Calculated properties

Task: estimate the r²SCAN+rVV10 result for bis(ethylcyclopentadienyl)ruthenium adsorbed on a full inhibitor layer of butanal (bound by butanal → C4H7O* + ½ H2; 3.8 per nm²), less one molecule per cell, on clean (0001) surface of ruthenium (1.57 nm² supercell) (remark: not checked against measurements; the inhibitors move aside, over an unknown barrier).
Answer: ΔE_ads for the molecularly adsorbed state (negative = stable) -0.95 eV

Q: What does optB88-vdW//r²SCAN+rVV10 give for tricarbonyl(2,3-dimethylbutadiene)ruthenium adsorbed on a full inhibitor layer of acetylacetone (enol) (bound by Hacac → C5H7O2* + ½ H2; 2.7 per nm²) on clean (111) surface of copper (1.48 nm² supercell) (remark: not checked against measurements; the inhibitors move aside, over an unknown barrier)?
A: The ΔE_ads for the molecularly adsorbed state (negative = stable) is -0.67 eV.